Calculations on cleavage of the AlH–acac bond of adsorbed AlH(acac) on the Al-terminated (100) surface of NiAl (acac: acetylacetonate) with r2SCAN+rVV10//rev-vdW-DF2 (remark: this method puts whole depositions too far uphill) yield a reaction energy (each species adsorbed separately) of -0.02 eV.
With rev-vdW-DF2//r2SCAN+rVV10, we obtain for the reaction SiH2(g) → SiH2* (addition to dangling bonds; the Si atom bridges the two sites) at the two atoms of one dimer (bare Si and bare Si) on otherwise H-covered 3C-SiC(001)-2×1 (1.52 nm² cell) (remark: not checked against measurements; a structure isn't fully relaxed) a reaction energy (from the separated reactants to the product, at the best site found) of -3.57 eV.
Calculations on the reaction H2* → 2 H* on Ir(211) precovered with 1.8 CH2CHCH2 per nm² (1.09 nm² cell) with r2SCAN+rVV10//rev-vdW-DF2 (remark: not checked against measurements; it may split as it lands) yield a reaction energy (each species adsorbed separately) of -1.65 eV.
Calculations on the step AlCl3* + CuCl* → AlCl4* + Cu* on the η2-CuAl(001) surface terminated by Al/Cu (setting b < c < a) with rev-vdW-DF2 (remark: this method puts whole depositions too far uphill) yield a reaction energy (each species adsorbed separately) of 0.51 eV.
Calculations on AlClI3* → AlClI2* + I*, Al/Cu-terminated θ-CuAl2(101) with RPBE//rev-vdW-DF2 (remark: this method puts whole depositions too far uphill) yield a reaction energy (each species adsorbed separately) of -0.83 eV.
Calculations on the reaction Ni(iPr-amd)2* → Ni(CH3CH(CH3)NC(CH3)NC(CH3)CH3)(iPr-amd)* + H* on Al-terminated Ni2Al3(10-11) (iPr-amd: N,N'-diisopropylacetamidinate) with rev-vdW-DF2 (remark: this method puts whole depositions too far uphill) yield a reaction energy (each species adsorbed separately) of -0.07 eV.
With rev-vdW-DF2, we obtain for the Si2H6* → 2 SiH3* step on WSi2(112) (tetragonal, Si-terminated) at an O precoverage of 12.9 atoms per nm² (slab area 1.24 × 10⁻¹⁴ cm² per cell) (remark: not checked against measurements; the surface itself rearranges; may include a further rebuilding of the surface) a reaction energy (each species adsorbed separately) of 0.08 eV.
With rev-vdW-DF2, we obtain for SiCl4* scission to SiCl3* + Cl* on Si-terminated ZrSi2 (021) (axis convention c < a < b) (remark: not checked against measurements) a reaction energy (each species adsorbed separately) of -1.69 eV.
With r2SCAN on r2SCAN+rVV10 geometries, we obtain for the reaction Zn-O + H2S → Zn-SH + H-O of one molecule with one Zn-O bond in InGaZnO4 glass (at one 2 Å bond picked for a low transition state, with the attacked Zn bonded to 4 O, and the leaving O to 1 Ga, 2 Zn and 1 In at angles of 111°, 120° and 122° to the bond) (remark: the same calculation in r2SCAN+rVV10 missed its lab check on reaction energies; a learned potential made the glass; other bonds change too; the search is unsure in glasses with a metal; the molecule falls apart with next to no barrier) a reaction energy (from the free gas and the empty glass, negative if favourable) of 0.74 eV.
Calculations on the reaction Al(CH3)3(g) → Al(CH3)2* + CH3* (dissociative adsorption; the two halves go to neighbouring atoms of two dimers in one row) at whichever two nearby dimer atoms give the lowest path (bare Si and bare Si) on clean Si(001)-2×1 (2.36 nm² cell) with HSE06-D3(BJ)//r2SCAN+rVV10 (remark: not checked against measurements; a state with two lone dangling bonds may have a lower, spin-polarized form) yield a reaction energy (from the separated reactants to the product) of -2.64 eV.
With PBE0-D3(BJ) on r2SCAN+rVV10 geometries, we obtain for the reaction Si-F + H2S → Si-SH + HF of one molecule with one Si-F bond in fluorinated silicate glass (SiOF) containing 7 at.% F (Si36F8O68 cell) (r(Si–F) = 1.58 Å, one bond selected for low E_TS, attacked Si CN = 1 (F) + 3 (O), leaving F CN = 1 (Si)) (remark: the same calculation in r2SCAN+rVV10 missed its lab check on reaction energies; the glass is a bond-switching model) a reaction energy (from the free gas and the empty glass, with the by-product removed to the gas, negative if favourable) of 0.67 eV.
Calculations on the AlH(CH3)2* → Al(CH3)2* + H* step on Al-terminated Al3Ta(110) at a N(CH3)2 precoverage of 3.6 nm⁻² (slab area 1.4 × 10⁻¹⁴ cm² per cell) with RPBE//rev-vdW-DF2 (remark: this method puts whole depositions too far uphill; the layer rearranges into a higher form than its reference, and a lower one may exist) yield a reaction energy (each species adsorbed separately) of -0.36 eV.
With r2SCAN+rVV10//rev-vdW-DF2, we obtain for the TiI4* + SiCl3* → TiI3* + SiCl3I* step on the (0001) surface of Ti5Si3 with mixed Si/Ti termination (remark: this method puts whole depositions too far uphill; run without spin, with rev-vdW-DF2's change with spin added; the program warned about an electronic state) a reaction energy (each species adsorbed separately) of 0.36 eV.
Calculations on the reaction Se-Se + H2O → Se-OH + H-Se of one molecule with one Se-Se bond in As2Se3 glass (typical homopolar bond of 2.31 Å, target Se with 1 Se and 1 As neighbours, departing Se with 1 Se and 1 As neighbours, making 103° with the bond) with r2SCAN on r2SCAN+rVV10 geometries (remark: the same calculation in r2SCAN+rVV10 missed its lab check on reaction energies; a learned potential made the glass) yield a reaction energy (from the free gas and the empty glass, negative if favourable) of 1.22 eV.
With r2SCAN+rVV10//rev-vdW-DF2, we obtain for scission of surface-bound CH2CHCH into surface-bound C2H2 and CH2 on the Co/Si termination of CoSi2(110) (remark: not checked against measurements) a reaction energy (each species adsorbed separately) of -0.13 eV.
Calculations on the ligand transfer F* + AlCl3 → Cl* + AlFCl2, which hands Cl to a top Ga atom (originally bonded to 5 F) on (01-12) GaF3 at the fivefold site (periodic surface cell, 2.01 nm² in area) with ωB97M-V//r2SCAN+rVV10 (remark: not checked against measurements; the ligand ends on another atom) yield a reaction energy (from the separated reactants to the separated products) of -0.49 eV.